Simulation summary

At the r2SCAN meta-GGA level, an O atom (bonded to 1 In, 2 Ga and 1 Zn; 4.00 Å from the defect) at interstitial H (charge -1; as a hydroxyl; nearest metals Zn at 2.2 Å, In at 2.6 Å, Ga at 2.6 Å, In at 2.7 Å and In at 2.8 Å) in a-InGaZnO4 (cooling rate 3 K/ps) (remark: not checked against measurements; a learned potential made the glass; metals trap two of the electrons, and in HSE06 such forms are almost never as stable as charge +1; includes a lasting rearrangement of the glass; without the cell's charged background, about 0.2 eV higher per unit of positive charge; with the core hole its sign may differ) shows an initial-state contribution to the O 1s binding energy shift from the average over O atoms in the defect-free film of 0.16 eV and an initial-state O 1s core-level binding energy shift relative to the same atom in the defect-free structure of 0.05 eV.